Simulation summary

Formula; Symmetry; Case; Method; Result
ilmenite-type sodium niobate; -; biaxial ε_∥ = +1%, (0001) plane; PBEsol; "strain energy E_s 2.255 meV per atom; average in-plane stress (tensile positive) 2.792 GPa"
Ti2ZnGe3; Amm2; biaxial ε_∥ = +2%, (100) plane; HSE06; average volume per atom 16 Å³/atom
MgCdTe2; R3m; -; MS0; average volume per atom 34 Å³/atom
ZnSiAs2; R3m; at 4.5 GPa; PBEsol; average DOS within approximately ±0.2 eV of the Fermi level 0.147 states/eV per atom